Simulation summary

Within r2SCAN meta-GGA, CrFe2S4 (space group Cm) (remark: doubtful: the cells may be in different spin or electronic states, so their differences needn't come from the stated change) is found to have an average of the 9 shortest interatomic distances from the Cr site of 2.678 Å.